DFT results

| Formula | Method | Remark | Result |
|---|---|---|---|
| Au diffusing along the Σ11 (113)[1-10] STGB of fcc Cu | GGA-PBEsol | the same calculation in r2SCAN missed its lab check | total activation energy for diffusion along [1-10] 1.43 eV; total activation energy for diffusion along [33-2] 1.95 eV; change in diffusion activation energy from bulk to boundary (direction of lowest activation energy) -0.50 eV; activation energy in the easiest direction minus the bulk value, plus the segregation energy -0.76 eV |
| Ti diffusion along the fcc-Ir (001) Σ5 twist grain boundary | RPBE | the same calculation in r2SCAN missed its lab check | total activation energy for diffusion along [310] 2.53 eV; total activation energy for diffusion along [-130] 2.55 eV; change in diffusion activation energy from bulk to boundary (direction of lowest activation energy) -1.63 eV; activation energy in the easiest direction minus the bulk value, plus the segregation energy -1.80 eV |
| iridium diffusion in bulk face-centered cubic rhodium | GGA-PBEsol | the same calculation in r2SCAN missed its lab check | Qd, including any defect formation 4.44 eV |
| Co diffusion along the (11-24)[1-100] symmetric tilt grain boundary in hcp Ru | GGA-PBEsol | the same calculation in r2SCAN missed its lab check | total activation energy for diffusion along [1-100] 2.58 eV; total activation energy for diffusion along [22-4-3] 2.40 eV; change in diffusion activation energy from bulk to boundary (direction of lowest activation energy) -2.79 eV; activation energy in the easiest direction minus the bulk value, plus the segregation energy -3.15 eV |